Computed values

* AlB2N3 (space group P6_3/m): r2SCAN+rVV10 harmonic mean of the directional hole effective masses 1.243 m0
* Ti4MoSi3 (space group Cmmm), at 8 GPa: r²SCAN longest center-to-vertex distance in the Si coordination polyhedron 2.975 angstrom, volume strain εV -4.415 %
* Mo2Co3Al (space group P6_3/mmc): EAM (force field) lowest zone-center optical phonon frequency (negative if imaginary) 27.16 cm⁻¹
* CuInSn2O6 (space group R3), [11-20] axis strained uniaxially by -1%: GGA-PBEsol total energy per atom referenced to zero strain 0.774 meV atom⁻¹, tension-positive uniaxial stress -1.791 GPa
* SrYMg4Pt2 (space group Amm2), [100] axis strained uniaxially by +1%: r²SCAN a-axis length 8.350 angstrom, b-axis lattice constant 4.193 angstrom, c lattice constant 10.57 angstrom, ρ_calc 5.958 g/cm3, average distance from each atom to its closest neighbor 2.818 angstrom, smallest first-neighbour distance of yttrium 2.991 angstrom
* Y2ZnSb4 (space group P-4m2): HSE06 calculated Eg 0.0 eV
* C16H11ClO (space group P1), -1% (001) biaxial strain: rVV10 (remark: doubtful) me* 6.26 m0
* Si3CS8 (space group C2): GGA-PBEsol harmonic mean of the directional hole effective masses 1.206 m0, Voigt–Reuss–Hill shear modulus 11.22 GPa, Hill-averaged Young's modulus 29.22 GPa, VRH Poisson's ratio 0.302, vL (polycrystal) 4.403 km s⁻¹
* TaIrP (space group Pnma): MS-PBEl near-Fermi-level density of states (DOS, window half-width ≈ 0.4 eV) 0.637 states/eV per atom
* krypton (Kr) (space group P6_3/mmc): LDA (VWN) calculated Eg 6.8 eV [measured: Kr (solid, Fm-3m): band gap 11.6 eV (single crystal)]
* Mg3S2Se (space group R3m): r2SCAN0 calculated minimum vertical band gap 4.870 eV
* Cd2Zn2SSe3 (space group R3m): PET-OMAD-S (machine-learned potential) B0 57 GPa
* Hf3Sc3Ru4Ir2 (space group P4/mmm): GGA-PBEsol atomic volume 16 Å³ per atom
* Rb4RuO4 (space group C2/m): GGA-PBEsol (remark: doubtful: the gap is so narrow that the bands may be inverted) harmonic mean of the directional hole effective masses 4.967 m0
* TiTlBr6 (space group R-3): PBEsol+DMFT calculated Eg 0.0 eV
* Co4AgRu5 (space group P4/mmm), -2% uniaxial strain along [100]: HSE06 (remark: doubtful) largest single-site spin moment (m_max) 2.169 μB
* hexagonal-diamond germanium, under +1.5% shear between [0001] and [1-100]: r2SCAN+SOC calculated Eg 0.0 eV
* thortveitite-type scandium pyrogermanate (space group C2/m), at 3 GPa: GGA-PBEsol strong optical absorption onset E_onset at 10 μm⁻¹ 4.902 eV, spectral reflectance at 589 nm 11.65 %, n at 589 nm 2.036, extinction coefficient k at 589 nm 0.000, n at 193 nm 2.448, extinction coefficient k at 193 nm 1.065 [measured: Sc2Ge2O7 (C2/m) at ambient pressure: refractive index 1.847]
* ZrTiMo2Si2 (space group Pmn21), on the lattice of HfZrMo2Si2: MS0 near-Fermi-level density of states (DOS, window half-width ≈ 0.4 eV) 0.478 states/eV per atom
* In8Al2P8BiSb (space group Pm): r²SCAN atomic volume 27 Å³ per atom
* MgSiO3 (space group P21/c), +3% biaxial strain in the (100) plane, other dimensions held: DD-PBE0 calculated minimum vertical band gap 8.393 eV [measured: unstrained MgSiO3 (enstatite, Pbca): band gap 8.8 eV (300 K, normal-incidence specular reflectance)]
* strontium zirconium selenide (SrZrSe3) (space group Pnma), uniaxially strained by +1% along [001], zero transverse strain: GGA-PBEsol total energy per atom referenced to zero strain 0.620 meV atom⁻¹, tension-positive uniaxial stress 0.848 GPa
* Ag2In2STe3 (space group C2), at 1.5 GPa: LDA (remark: doubtful: the gap is so narrow that the bands may be crossed or inverted) calculated minimum vertical band gap 0.064 eV
* NbRu4Al3 (space group Cmmm), +1.6% (100) biaxial strain: GGA-PBEsol atomic volume 14 Å³ per atom